crystal, system, functional, result, experiment
zinc-blende AlN (110), 4.7 Å slab, HSE06@PBE, theoretical Eg 2.86 eV, "bulk AlN (zincblende, F-43m): band gap 5.34 eV"
alpha-cristobalite SiO2 (001), 5.3 Å slab, HSE, ionization potential (IP) 9.28 eV, SiO2 (amorphous): ionisation energy 9.4 eV